isolated slab with 6 metal-atom layers built from bulk P21/c Hf<sub>0.5</sub>Zr<sub>0.5</sub>O<sub>2</sub> in the (-111) orientation, cations ordered in alternating Hf and Zr planes, 2 H<sub>2</sub>O per surface, in-plane cell area 44 Å²
functional: r2SCAN+rVV10
remark: not checked against measurements; sensitive to the arrangement of H
effective coordination number (ECN) in cation layer 1, counting from the face with higher E<sub>vac</sub>: 6.5
effective coordination number (ECN) in cation layer 2, counting from the face with higher E<sub>vac</sub>: 6.8
effective coordination number (ECN) in cation layer 3, counting from the face with higher E<sub>vac</sub>: 6.7
effective coordination number (ECN) in cation layer 4, counting from the face with higher E<sub>vac</sub>: 6.7
effective coordination number (ECN) in cation layer 5, counting from the face with higher E<sub>vac</sub>: 6.8
effective coordination number (ECN) in cation layer 6, counting from the face with higher E<sub>vac</sub>: 6.5